{"formula": "orthorhombic Mg₆YCa(010) slab", "sg": "Amm2, orthorhombic", "xc": "r²SCAN", "WF [eV]": 3.28}
{"formula": "Zn7Ni8FeO16", "sg": "R-3m", "xc": "r²SCAN+U", "magnetization M [μ_B/atom]": 0.00}
{"formula": "orthorhombic Bi₄Cd₃Ba₂", "sg": "Cmce, orthorhombic", "xc": "r²SCAN+rVV10", "bulk modulus K [GPa]": 41}
{"formula": "monoclinic MoIrNbS₇", "sg": "C2/m, monoclinic", "case": "NSP calculation", "xc": "r²SCAN+D4", "density [g/cm³]": 5.47, "DOS at the Fermi level [per eV per atom]": 0.207}